Simulation summary

r²SCAN run on Li2PtS2 [Cmc21] finished: directionally averaged hole effective mass (harmonic mean) = 1.003 mₑ
LDA run on sodium silver iodide (Na2AgI3) [Immm, orthorhombic] (remark: doubtful) finished: directionally averaged hole effective mass (harmonic mean) = 1.267 mₑ
r²SCAN run on AgAlSeTe [I212121, orthorhombic] finished: directionally averaged hole effective mass (harmonic mean) = 0.488 mₑ, Voigt–Reuss–Hill shear modulus = 17.13 GPa, E_Hill = 46.20 GPa, Voigt-Reuss-Hill Poisson ratio ν_VRH = 0.348, longitudinal sound velocity vl (polycrystalline) = 3.781 km s⁻¹
r²SCAN run on Ag4Ta2AsPO12 [P1] finished: directionally averaged hole effective mass (harmonic mean) = 2.750 mₑ, frequency of the highest optical mode at Γ in the computed cell = 1059 cm^-1, mixing enthalpy with respect to P-1 Ag2TaAsO6 and P-1 Ag2TaPO6 = 2.912 meV per atom
LDA run on LaCoH6 [R-3m] (remark: doubtful) finished: directionally averaged hole effective mass (harmonic mean) = 3.019 mₑ
r²SCAN run on Zn2CdTeO6 [R3, rhombohedral] (remark: doubtful) finished: directionally averaged hole effective mass (harmonic mean) = 1.969 mₑ
r²SCAN run on magnesium aluminum indium selenide (MgAlInSe4) [Imma, orthorhombic] (remark: doubtful) finished: directionally averaged hole effective mass (harmonic mean) = 0.694 mₑ
GAM run on lithium lead bromide (LiPbBr3) [P21/m, monoclinic] finished: directionally averaged hole effective mass (harmonic mean) = 2.129 mₑ
r²SCAN run on zinc hafnium tin oxide (Zn2HfSnO6) [P21/c, monoclinic] (remark: doubtful) finished: directionally averaged hole effective mass (harmonic mean) = 1.524 mₑ
AM05 run on Ba2MgSeO6 [Fm-3m, cubic] (remark: doubtful) finished: directionally averaged hole effective mass (harmonic mean) = 1.333 mₑ
MGGAC run on MgYInSiO6 [R3, rhombohedral] finished: directionally averaged hole effective mass (harmonic mean) = 2.378 mₑ
rVV10+SOC run on Ba2HfS2Se2 [I4/mmm, tetragonal] finished: directionally averaged hole effective mass (harmonic mean) = 0.454 mₑ, Voigt–Reuss–Hill shear modulus = 28.66 GPa, E_Hill = 73.55 GPa, elastic stiffness constant C11 = 119.9 GPa, elastic stiffness constant C12 = 31.36 GPa
LDA run on Rb2CdO2 [Ibam] (remark: doubtful) finished: directionally averaged hole effective mass (harmonic mean) = 2.345 mₑ
LDA run on lithium yttrium sulfide (LiYS2) [R3m, rhombohedral] finished: directionally averaged hole effective mass (harmonic mean) = 0.603 mₑ
r2SCAN+D3(BJ)-ATM run on potassium nitride (KN3) [R-3m, rhombohedral] finished: directionally averaged hole effective mass (harmonic mean) = 2.260 mₑ
PBEsol run on lanthanum yttrium indium oxide (LaY3In4O12) [Pm, monoclinic] finished: directionally averaged hole effective mass (harmonic mean) = 1.147 mₑ, Voigt–Reuss–Hill shear modulus = 56.25 GPa, E_Hill = 150.7 GPa, frequency of the highest optical mode at Γ in the computed cell = 605.7 cm^-1, mixing enthalpy with respect to Pnma LaInO3 and Pnma YInO3 = 4.982 meV per atom, Voigt-Reuss-Hill Poisson ratio ν_VRH = 0.340
HSE06+D3(BJ) run on SiGeS2Se2 [P21, monoclinic] (remark: doubtful) finished: directionally averaged hole effective mass (harmonic mean) = 1.382 mₑ
PBEsol run on Cd4HgTe5 [Imm2] finished: directionally averaged hole effective mass (harmonic mean) = 0.081 mₑ, Voigt–Reuss–Hill shear modulus = 14.16 GPa, E_Hill = 38.14 GPa, Voigt-Reuss-Hill Poisson ratio ν_VRH = 0.347, longitudinal sound velocity vl (polycrystalline) = 3.107 km s⁻¹
rSCAN run on RbO [Immm] finished: directionally averaged hole effective mass (harmonic mean) = 2.670 mₑ
LDA run on lithium niobium osmium germanide (LiNbOsGe) [F-43m, cubic] (remark: doubtful: the gap is so narrow that the bands may be inverted) finished: directionally averaged hole effective mass (harmonic mean) = 0.470 mₑ
r²SCAN run on Ba4Tl3InBiAs3 [Cm] finished: directionally averaged hole effective mass (harmonic mean) = 0.531 mₑ, Voigt–Reuss–Hill shear modulus = 18.07 GPa, E_Hill = 45.70 GPa, frequency of the highest optical mode at Γ in the computed cell = 147.7 cm^-1, mixing enthalpy with respect to Cm Ba4Tl3InAs4 and Cm Ba4Tl3InBi4 = 9.808 meV per atom, Voigt-Reuss-Hill Poisson ratio ν_VRH = 0.265
LDA+U run on Zn3In2Se6 [R3] finished: directionally averaged hole effective mass (harmonic mean) = 0.325 mₑ
EV93 run on Cu2CdSiSSe3 [Cm, monoclinic] finished: directionally averaged hole effective mass (harmonic mean) = 0.465 mₑ
r²SCAN run on cesium rubidium potassium bromide (CsRbK2Br4) [P2/m, monoclinic] finished: directionally averaged hole effective mass (harmonic mean) = 1.651 mₑ
LDA run on Cu2InBSe4 [I-4] finished: directionally averaged hole effective mass (harmonic mean) = 0.184 mₑ
r2SCAN+rVV10 run on H2Pb2Se2BrCl [Cm, monoclinic] finished: directionally averaged hole effective mass (harmonic mean) = 0.826 mₑ, frequency of the highest optical mode at Γ in the computed cell = 2391 cm^-1
PBEsol run on Na2YSbTe4 [P2/m, monoclinic] finished: directionally averaged hole effective mass (harmonic mean) = 0.296 mₑ, Voigt–Reuss–Hill shear modulus = 18.27 GPa, E_Hill = 45.92 GPa, Voigt-Reuss-Hill Poisson ratio ν_VRH = 0.257, longitudinal sound velocity vl (polycrystalline) = 3.287 km s⁻¹
r2SCAN+rVV10 run on Zr3S2Se4 [P3m1] finished: directionally averaged hole effective mass (harmonic mean) = 0.293 mₑ
WC run on NaLi5Cl3Br3 [P1, triclinic] (remark: doubtful) finished: directionally averaged hole effective mass (harmonic mean) = 1.786 mₑ
v2-sregTM run on MgHg2ZnTe4 [P3m1] finished: directionally averaged hole effective mass (harmonic mean) = 0.131 mₑ
PBEsol run on AlNbO4 [P2/c] (remark: doubtful) finished: directionally averaged hole effective mass (harmonic mean) = 2.082 mₑ
OFR2 run on lithium barium silver arsenide (LiBa2AgAs2) [P-6m2, hexagonal] finished: directionally averaged hole effective mass (harmonic mean) = 0.129 mₑ